Computed values

- Sn3HfO8 in C222: DFT-r2SCAN shear modulus (Hill average) 52.23 GPa, Young's modulus (Hill average) 142.4 GPa, Poisson's ratio (Hill average) 0.363, longitudinal speed of sound in a polycrystal 6.037 km/s, transverse speed of sound in a polycrystal 2.798 km/s
- ZnCd3TeSe3 in R3m: MACE-MPA-0 (machine-learned potential) shear modulus (Hill average) 15.29 GPa, Young's modulus (Hill average) 40.86 GPa, elastic constant C11 66.14 GPa, elastic constant C12 31.03 GPa, elastic constant C13 26.87 GPa, elastic constant C33 72.54 GPa
- Hg4CdS2Se3 in Imm2, No. 44: Stillinger-Weber (force field) shear modulus (Hill average) 23.22 GPa, Young's modulus (Hill average) 61.36 GPa, Poisson's ratio (Hill average) 0.321, longitudinal speed of sound in a polycrystal 3.423 km/s, transverse speed of sound in a polycrystal 1.756 km/s, elastic Debye temperature 195.6 K
- GaInMgTe4 in I-4, No. 82: MACE-MPA-0 (machine-learned potential) shear modulus (Hill average) 14.24 GPa, Young's modulus (Hill average) 36.33 GPa, elastic constant C11 37.17 GPa, elastic constant C12 20.61 GPa, elastic constant C13 21.84 GPa, elastic constant C33 40.77 GPa
- Ga5InP2Sb4 in P3m1, No. 156: MACE-MPA-0 (machine-learned potential) shear modulus (Hill average) 24.69 GPa, Young's modulus (Hill average) 64.10 GPa, elastic constant C11 83.66 GPa, elastic constant C12 36.73 GPa, elastic constant C13 31.98 GPa, elastic constant C33 109.2 GPa
- Mn3STe2 in Imm2, No. 44: PET-OMat-S (machine-learned potential) (remark: not the ground state) shear modulus (Hill average) 10.79 GPa, Young's modulus (Hill average) 28.97 GPa, Poisson's ratio (Hill average) 0.343, longitudinal speed of sound in a polycrystal 3.202 km/s, transverse speed of sound in a polycrystal 1.566 km/s, elastic Debye temperature 171.6 K
- antifluorite lithium telluride: DFT-r2SCAN shear modulus (Hill average) 19.59 GPa, Young's modulus (Hill average) 47.21 GPa, elastic constant C11 48.54 GPa, elastic constant C12 15.70 GPa, elastic constant C44 22.05 GPa
- CoFe2LuC in P4/mmm, No. 123: SevenNet-l3i5 (machine-learned potential) (remark: doubtful: the cell is unstable against strain in DFT) shear modulus (Hill average) 67.37 GPa, Young's modulus (Hill average) 182.8 GPa, elastic constant C11 355.2 GPa, elastic constant C12 126.8 GPa, elastic constant C13 145.3 GPa, elastic constant C33 366.6 GPa
- C16H22Br6F2N2Pb in P-1: SevenNet-l3i5+D3(BJ) (machine-learned potential) shear modulus (Hill average) 4.46 GPa, Young's modulus (Hill average) 12.00 GPa, Poisson's ratio (Hill average) 0.345
- Sc6FeAg2 in Amm2: MACE-MPA-0 (machine-learned potential) (remark: doubtful) shear modulus (Hill average) 15.53 GPa, Young's modulus (Hill average) 42.96 GPa, Poisson's ratio (Hill average) 0.383, longitudinal speed of sound in a polycrystal 4.143 km/s, transverse speed of sound in a polycrystal 1.804 km/s, elastic Debye temperature 220.1 K
- Co6NiGe in P-6m2, No. 187: PET-OMat-S (machine-learned potential) shear modulus (Hill average) 80.13 GPa, Young's modulus (Hill average) 209.5 GPa, elastic constant C11 295.2 GPa, elastic constant C12 147.9 GPa, elastic constant C13 99.38 GPa, elastic constant C33 347.0 GPa
- MgCdZnSe3 in Imm2: DFT-r2SCAN shear modulus (Hill average) 19.70 GPa, Young's modulus (Hill average) 52.81 GPa, Poisson's ratio (Hill average) 0.341, longitudinal speed of sound in a polycrystal 4.158 km/s, transverse speed of sound in a polycrystal 2.045 km/s